monoclinic hafnia, S_O defect, O site with 3 Hf ligands, mean bond length 2.08 Å, net spin moment 1 μB when the charge is +1 and 0 μB when it is 0 by HSE06 hybrid DFT (remark: it has rearranged away from the named sites; one charge is never the lowest (negative U); such values missed their lab check) → relaxation energy (charge +1, from the geometry of charge 0) 1.05 eV, Huang Rhys factor (charge +1, from the geometry of charge 0) 29, effective phonon energy (charge +1, along the +1/0 configuration coordinate) 29 meV, relaxation energy (charge 0, from the geometry of charge +1) 1.44 eV, Huang Rhys factor (charge 0, from the geometry of charge +1) 38, effective phonon energy (charge 0, along the +1/0 configuration coordinate) 34 meV
amorphous In-Ga-Zn oxide (In:Ga:Zn = 2:1:1), O atom (bonded to 3 In and 1 Ga; 3.44 Å from the defect) at an O vacancy (charge 0; the missing O was bonded to 2 In and 2 Zn; nearest metals Zn at 1.6 Å, In at 1.9 Å, In at 2.2 Å, Zn at 2.4 Å and In at 3.5 Å) by LAK on r²SCAN geometries (remark: such values missed their lab check; a learned potential made the glass) → quadrupole coupling C_Q of ¹⁷O -3.37 MHz
elementary step NH2NH* + * → NHNH* + H* on Rh(211) by r²SCAN+rVV10//rev-vdW-DF2 (remark: the same calculation in rev-vdW-DF2 missed its lab check; the slab's lower magnetic state isn't used) → activation barrier from the adsorbed reactant 0.97 eV
CH3CNHCH/Ir(111) by rev-vdW-DF2 (remark: this method missed its lab check) → formation energy (against CH4(g), NH3(g) and H2(g)) 1.95 eV
Al(CH3)2ClF_ads → Al(CH3)2Cl_ads + F_ads on aluminum-terminated Al3Ti(110) by harmonic transition-state theory on rev-vdW-DF2 (remark: this method missed its lab check on barriers) → log10 of the forward rate constant in s⁻¹ (200 °C) 2.0, log10 of the forward rate constant in s⁻¹ (300 °C) 4.0, log10 of the forward rate constant in s⁻¹ (400 °C) 5.3
wurtzite Al0.67Sc0.33N containing 16.7 at.% gallium relative to total cations, (0001) layer biaxially strained by +1%, one quasi-random Al24Sc16Ga8N48 structure, one polar domain by DFT-LDA (remark: the same calculation in r2SCAN+rVV10 missed its lab check) → piezoelectric constant d33,f of a clamped film (along its normal) 17.18 pm/V
otherwise H-covered 4H-SiC(11-20), band of the antisymmetric deformation of SiH3 bonded to C (the lower in wavenumber of 2 such; one mode per cell) at the reacting site after the step SiH4(g) → SiH3* + H* (at two bonded surface atoms (bare Si and bare C)), 1.1 nm² cell by r²SCAN+rVV10 (remark: the product may have lower forms) → harmonic wavenumber 950 cm-1, harmonic wavenumber with D in place of H 682 cm-1
N DB with two Ga back bonds and one Al back bond near the Si3N4/Al0.25Ga0.75N interfaces on the polar faces, 0.8 Å into the Al0.25Ga0.75N from interface 2, the N face, (000-1), of Al0.25Ga0.75N against Si3N4, total charge +1, reaction: N-H + H on an anion → bare N + H2 by r2SCAN meta-GGA (remark: one path at one site in one model; an end point may not be fully relaxed; more than one step, with one saddle converged; a lower spin state wasn't relaxed; not checked against measurements) → energy of the transition state relative to the neutral dangling bond alone, H2 in the gas and a hole at the valence edge of Al0.25Ga0.75N 0.00 eV
HfCl4 adsorbate on non-crystalline SiO2 with an areal density of 4.1 OH groups per nm², non-dissociative adsorption, θ = 0.69 nm⁻² by r²SCAN+rVV10 (remark: distant slab atoms move, so it may depend on the cell's size; one small patch, and a learned potential made the glass; the surface is metastable, as it has a lower form) → shortest bond from adsorbate Hf to surface O 2.32 Å, shortest hydrogen bond (O-H···Cl, from the surface's H to the acceptor) 2.35 Å, largest change in Hf-Cl bond length on adsorption 0.139 Å
amorphous In-Ga-Zn oxide (In:Ga:Zn = 2:3:1), O atom (bonded to 3 In and 1 Ga; 3.17 Å from the defect) at interstitial H (charge +1; as a hydroxyl; nearest metals Ga at 2.4 Å, Zn at 2.8 Å, In at 2.8 Å, In at 3.4 Å and In at 3.5 Å) by HSE06 on r²SCAN geometries (remark: such values missed their lab check; a learned potential made the glass) → quadrupole coupling C_Q of ¹⁷O -2.75 MHz
gaseous SiH3(hmds), name: (bis(trimethylsilyl)amino)silane by ωB97X-D3(BJ) → Hirshfeld charge on the central Si atom 0.34 e, Hirshfeld charge on each lone H on the central Si -0.08 e, Hirshfeld charge on the bis(trimethylsilyl)amido ligand -0.10 e
clean Ru(0001), (cyclopentadienyl)trimethoxohafnium adsorbed on a full inhibitor layer of bis(dimethylamino)dimethylsilane (bound by SiMe2(NMe2)2 → SiC6H17N2* + ½ H2; 1.9 per nm²), less one molecule per cell,, slab cell with a surface area of 1.57 nm² by r²SCAN+rVV10 → shortest distance from the molecule's C to the surface's Ru 2.17 Å, height of the precursor's Hf above the undisturbed layer's top heavy atom -0.5 Å, net Bader charge of the adsorbed molecule -0.52 e
aqueous [Cd(C3H4N2)(H2O)5]²⁺, octahedral, singlet, ligand bound by 1 ring N, protonated at ring N; ligand, in any protonation state: pyrazole by B3LYP-D4/C-PCM with no outer waters → highest harmonic wavenumber 3830 cm-1
planar-constrained hexagonal h-AlN with 16.7% of the cations replaced by Gd, no applied stress, one SQS realization with cell contents Al40Gd8N48 by DFT (PBEsol) (remark: not checked against measurements) → lattice constant a 3.429 Å, lattice constant c 4.363 Å
clean Mo(110), surface Mo atom (bonded to 10 Mo, and to 2 Cl and P of the adsorbate; 0.3 Å above the adsorbate-free surface's top heavy atom) beside reacted PCl3 (split into P (on Mo) and 3 × Cl (on Mo)), adsorbed at a surface density of 0.89 × 10¹⁴ per cm² by r²SCAN ΔSCF on r²SCAN+rVV10 geometries (remark: its lab check passed, but had no case like this; other products may be lower) → core-level Mo 3d5/2 binding energy (from the Fermi level, calibrated to one measured line) 228.00 eV, core-level Mo 3d5/2 binding-energy shift (relative to the substrate's own line) 0.11 eV, initial-state part of the Mo 3d5/2 shift (relative to the substrate's own line) 0.33 eV, final-state (screening) part of the Mo 3d5/2 shift (relative to the substrate's own line) -0.22 eV
amorphous Si3N4 surface with 4.3 NH2 nm⁻² and 4.3 NH nm⁻², reaction [C6H5S]* + HfCp(NMe2)3 → NMe2* + [C6H5S]Hf(C5H5)(NMe2)2 (HfCp(NMe2)3 = (cyclopentadienyl)tris(dimethylamido)hafnium) at a full inhibitor layer of benzenethiol (bound by PhSH + NH2* → C6H5S* + NH3; 3.4 per nm²), supercell area 1.16 nm², p_gas = 10 Pa by transition-state theory on HSE06-D3(BJ)//r²SCAN+rVV10 (remark: not checked against measurements; from a constrained structure, not a true saddle; its edge-sharing tetrahedra may be unusually reactive; one patch of a glass that a learned potential made; the final products' energy is unknown; the slab has a lower form; with estimated vibrations) → log10 of the net rate per site in s⁻¹, ignoring competing reactions (150 °C) -65.2, log10 of the net rate per site in s⁻¹, ignoring competing reactions (250 °C) -53.5, log10 of the net rate per site in s⁻¹, ignoring competing reactions (350 °C) -45.6
interstitial H in amorphous Ga-Zn-O with an Ga/Zn atomic ratio of 5/1, sample #4, 174 atoms by r2SCAN meta-GGA (remark: a learned potential made the glass; not checked against measurements; the RPA puts such levels lower in energy) → transition level below conduction band (+1/-1, between each charge's most stable site, counting only the hydride at -1) -0.53 eV, transition level below conduction band (+1/-1, between each charge's most stable site) -0.51 eV
isolated Ga atom on a suspended pristine 1T-HfS2 monolayer by rev-vdW-DF2 on r²SCAN+rVV10 geometries (remark: the same calculation in r2SCAN+rVV10 missed its lab check; may not be converged) → energy relative to the free atom (at the transition state for passing through) 1.88 eV
SiH2Cl2 on Ni/Si-terminated NiSi(111) with preadsorbed acac (1.9 nm⁻²), 1.54 nm² cell, acac: acetylacetonate by RPBE//rev-vdW-DF2 (remark: the same calculation in rev-vdW-DF2 missed its lab check on clean surfaces; the clean surface's cell may differ in width; it binds differently on the clean surface) → change in adsorption energy from the clean surface (positive if weaker) 0.34 eV
antiparallel bilayer of ZrS2 on H-MoTe2 sliding from AbA BaC to AbA CbA stacking, stacking listed bottom to top, anions in uppercase, layers strained to a common in-plane lattice constant by DFT-LDA (remark: not checked against measurements; rough, as the gap is nearly or fully closed) → change in the electrostatic potential step (vacuum above minus below) -61.5 mV, switchable 2D polarization (half the magnitude of the change in the vertical dipole per area) 0.272 pC/m, sliding barrier (out of AbA CbA stacking) 40.92 meV per unit cell, sliding barrier per area (out of AbA CbA stacking) 3.795 meV/Å², sliding barrier (out of AbA BaC stacking) 6.08 meV per unit cell, peak interlayer shear stress (out of AbA CbA stacking) 787 MPa
reaction of [Bi(H2O)8]³⁺ with NO3⁻ in water to give [Bi(NO3)(H2O)7]²⁺ and H2O, ligand, in any protonation state: nitrate by LC-ωPBE-D3(BJ)/SMD//B3LYP-D4 with no outer waters (remark: the same calculation in ωB97M-V/SMD missed its lab check; the method's mean absolute error on like measurements is 8.8 log units) → log10 of the binding constant at 25 °C 1.6
cleavage of Ti(C2H5)Br3* into TiBr3* and C2H5* on γ-TiAl(110) terminated by Al by optB88-vdW//rev-vdW-DF2 (remark: this method puts whole depositions too far uphill) → reaction energy (each species adsorbed separately) 0.26 eV
P in place of one N atom 4.3 Å below the TiN(100) surface by BEEF-vdW on rescaled rev-vdW-DF2 geometries (remark: the same calculation in rev-vdW-DF2 missed its lab check on pure metals) → substitution energy (P taken from gaseous PH3 minus 3/2 H2, N returned to gaseous NH3 minus 3/2 H2) 3.16 eV
(0001) face of wurtzite-structure ZnO after hydroxylation, carrying 5.6 OH bridges per nm², Al atom (in C2H6Al; bonded to 2 C, and to 2 O of the surface) of reacted AlMe2Cl (split into C2H6Al (on O) and Cl (on Zn)), adsorbed at a surface density of 0.92 × 10¹⁴ per cm² by PBEsol ΔSCF on r²SCAN+rVV10 geometries (remark: not checked against measurements; the slab has an unscreened polarization field; other products may be lower) → core-level Al 2p3/2 binding-energy shift (relative to Al bonded to 2 C and Cl in gaseous AlMe2Cl) -4.50 eV
fourth transition state in the aqueous cleavage of the Ge-Si bond of Ge(SiH3)F2-SiH3 (a cluster model of SiGe) by F⁻, 3 further explicit waters, etchant at 1 mol/L, associative path; at this point: H transfer by B3LYP-D4/C-PCM → Ge-Si distance (bond to the leaving group) 4.255 Å, magnitude of the imaginary frequency 555 cm-1
amorphous InGaZnO4 of low density (5.53 g/cm³), O atom (bonded to 1 In and 3 Zn; 3.59 Å from the defect) at interstitial H (charge -1; as a hydroxyl; nearest metals Zn at 2.5 Å, Zn at 2.5 Å, Zn at 2.7 Å, Zn at 3.2 Å and Zn at 3.6 Å) by HSE06 on r²SCAN geometries (remark: such values missed their lab check; a learned potential made the glass; it may ionize in a larger cell; metals trap two of the electrons, and in HSE06 such forms are almost never as stable as charge +1; includes a lasting rearrangement of the glass) → quadrupole coupling C_Q of ¹⁷O -1.35 MHz
gaseous NiI by ωB97M-V//PBE0-D3(BJ) (remark: spin-orbit coupling is treated only roughly) → ground-state spin multiplicity 2
clean Si(001)-(2×1) with one As atom in the nearest equivalent top-layer site not bonded to the reaction site, reaction AsH3(g) → AsH2* + H* (dissociative adsorption) at the two atoms of one dimer (bare Si and bare Si), lateral cell area of 2.36 nm² by r²SCAN+rVV10 (remark: this method missed its lab check on barriers; a lower path may exist) → transition-state energy (relative to the separated reactants) -0.38 eV, reverse barrier 2.18 eV
W_5 on clean TaC(100), lowest-energy structure found, unreacted with the surface by DFT (PBEsol) (remark: the same calculation in r2SCAN+rVV10 missed its lab check) → binding energy per atom against isolated adatoms (positive if bound) 2.20 eV, energy to detach one atom as an isolated adatom 2.36 eV, energy per atom relative to the bulk metal 1.81 eV, binding energy per atom against free atoms (positive if bound) 7.33 eV, energy to split into adsorbed clusters of 3 and 2 atoms 3.58 eV
wurtzite beryllium oxide in P63mc, P_O defect, neutral charge state, 1 unpaired electron, defect concentration 1 × 10²⁰ cm⁻³ by HSE06 (partly with r²SCAN force constants) + T-matrix and Boltzmann transport (remark: the same calculation in r2SCAN missed its lab check; leaves out scattering by the defect's spin or reorientation; the change in the bonds probably reaches beyond the atoms calculated; from a small supercell, whose images affect the defect strongly) → mean phonon-defect scattering rate from the mass change alone (3 THz) 0.14 ns⁻¹, mean phonon-defect scattering rate from the mass change alone (4 THz) 0.50 ns⁻¹, mean phonon-defect scattering rate from the mass change alone (6 THz) 3.5 ns⁻¹, mean phonon-defect scattering rate from the mass change alone (8 THz) 20 ns⁻¹, mean phonon-defect scattering rate from the mass change alone (12 THz) 40 ns⁻¹, mean phonon-defect scattering rate from the mass change alone (16 THz) 41 ns⁻¹
HfCl4 adsorbed on Si(100)-(2×1), with one H on each dimer atom, coverage 0.85 per nm², intact by HSE06-D3//r²SCAN+rVV10 (remark: not checked against measurements) → adsorption energy (negative if bound) -0.69 eV
the gas-phase protolysis SnCl2 + N2H4 → Sn(NH2NH)Cl + HCl by PW6B95-D3(BJ)//ωB97X-D3(BJ) → reaction enthalpy at 298 K 77.7 kJ/mol